* Ru3GeSi2 (P4/mmm): TM (remark: doubtful: it includes the strain energy of another functional's geometry) energy of formation -0.66 eV per atom
* La₆As₂SbBi₂P (C2/m): MACE-MPA-0 (machine-learned potential) energy of formation -1.33 eV per atom
* copper indium telluride (Cu₃In₂Te₂) (R-3m): r2SCAN energy of formation -0.02 eV per atom
* Be-Cu compound Be₅Cu (F-43m): TPSS energy of formation -0.06 eV per atom
* Ta-Ga compound Ta₈Ga (I4/mmm): HSE06 energy of formation -0.09 eV per atom
* Ru-Co compound RuCo₅ (Cmmm): MACE-MPA-0 (machine-learned potential) energy of formation 0.11 eV per atom
* magnesium cadmium oxide (MgCdO₂) (R3m): HSE06 energy of formation -1.83 eV per atom
* W-Ru-Ag compound WRuAg₂ (Ama2): vdW-DF-cx (remark: doubtful: it includes the strain energy of another functional's geometry) energy of formation 0.55 eV per atom
* indium gold bismuth antimonide (In₃Au₆Bi₂Sb) (P1): r2SCAN energy of formation -0.11 eV per atom
* calcium lead telluride (Ca₂PbTe₃) (P-3m1): r2SCAN energy of formation -1.44 eV per atom
* Sr2PdPtCd6 (Amm2): r2SCAN+SOC (remark: doubtful: it includes the strain energy of another functional's geometry) energy of formation -0.42 eV per atom
* Ti-V-Ga-Al compound TiVGaAl (Pmmm): rMS-RPBEl energy of formation -0.38 eV per atom
* tantalum molybdenum nitride (Ta₅MoN₆) (P-6): N12 energy of formation -0.93 eV per atom
* ZrTi3N2 (Amm2): r2SCAN+D3(BJ) energy of formation -1.45 eV per atom
* Hf-Rh-Ni compound HfRh₂Ni (P4/mmm): GAM energy of formation -0.59 eV per atom
* BiSbGeO₅ (Cm): r2SCAN energy of formation -1.51 eV per atom
* V₄As₂CN (P-3m1): PBEsol energy of formation -0.76 eV per atom
* In₄BAs₃Sb₂ (Cm): PBEsol energy of formation 0.06 eV per atom
* Ru-Rh-Co compound Ru₂Rh₂Co (Immm): HSE06 (remark: doubtful) energy of formation 0.04 eV per atom
* FeCu2Al4 (I4/mmm): r2SCAN+rVV10 energy of formation -0.17 eV per atom
* cesium aluminum silicide (CsAlSi) (P-6m2): RPA@r2SCAN energy of formation -0.10 eV per atom
* Ti6AgAu (Pm-3): PET-MAD-S 1.6 (machine-learned potential) energy of formation -0.18 eV per atom
* CsRbTlInTe2 (Pm): LDA energy of formation -0.62 eV per atom
* barium strontium oxide (Ba₃SrO₄) (Cmmm): LDA (remark: doubtful: it includes the strain energy of another functional's geometry) energy of formation -2.92 eV per atom
* ruthenium gallium germanide (RuGaGe) (F-43m): OFR2 energy of formation -0.06 eV per atom
* scandium platinum arsenide (ScPtAs) (F-43m): WC energy of formation -1.14 eV per atom
* LaAlSeS (Pm): r2SCAN energy of formation -1.63 eV per atom
* sodium barium oxide (Na₂BaO₂) (P-3m1): BEEF-vdW energy of formation -1.85 eV per atom
* Ag-Cu-Sn compound AgCuSn₂ (P4/mmm): PET-OMat-S (machine-learned potential) energy of formation 0.12 eV per atom
* MgNiO2 (P4/mmm): SOGGA (remark: doubtful) energy of formation -1.66 eV per atom
* AgIn2 (Fm-3m): BEEF-vdW energy of formation 0.01 eV per atom
* Ta-Ga compound Ta₃Ga (Pm-3n): LDA energy of formation -0.11 eV per atom